DFT results

When H2 adsorbed on TiN(111) with a full layer of O in the places of the next N, and H on one O in three, carrying the product of O-H* + MoOF4 → O-MoOF3* + HF (10 Pa gas pressure, 0.93 nm² cell) is calculated with transition-state theory on r²SCAN+rVV10 (remark: not checked against measurements), the log₁₀ of the equilibrium fractional surface coverage of the undissociated molecule at 250 °C, reactions excluded is -6.8.
We ran rev-vdW-DF2//r²SCAN+rVV10 on the reaction Ru(tmm)(CO)3 → C7H5O3Ru* + H* (by C-H scission; Ru(tmm)(CO)3 = tricarbonyl(trimethylenemethane)ruthenium) at a full inhibitor layer of (tert-butyl)(dimethylamino)dimethylsilane (bound by SiMe2(tBu)(NMe2) → SiC8H20N* + ½ H2; 1.9 per nm²) on clean (0001) facet of Ru (simulation cell cross-section 1.57 nm²) (remark: not checked against measurements; an unconfirmed saddle; the inhibitors move aside, over an unknown barrier) and found that its ETS relative to the separated reactants is 1.14 eV, its energy barrier with respect to the adsorbed state is 1.67 eV and its change in transition-state energy due to the inhibitor (inhibited − uninhibited, most favorable site on each) is 4.17 eV.
We ran HSE06-D3(BJ)//r²SCAN+rVV10 on H2O adsorbed on a full inhibitor layer of butanethiol (bound by BuSH + OH* → C4H9S* + H2O; 4.1 per nm²) on amorphous MoO3 with 4.1 × 10¹⁴ OH/cm² (model of Mo native oxide) (simulation cell cross-section 1.46 nm²) (remark: r2SCAN+rVV10 missed its lab check on layers' densities and losses; one patch of a glass that a learned potential made) and found that its molecular adsorption energy (negative if bound) is -0.76 eV.
We ran transition-state theory on rev-vdW-DF2//r²SCAN+rVV10 on AlCl3 adsorbed on a full inhibitor layer of aniline (bound by aniline → C6H6N* + ½ H2; 2.7 per nm²) on clean (110) facet of W (10 Pa gas pressure, 1.48 nm² cell) (remark: not checked against measurements; with estimated vibrations) and found that its log₁₀ of the equilibrium fractional surface coverage of the undissociated molecule at 250 °C, reactions excluded is 0.0.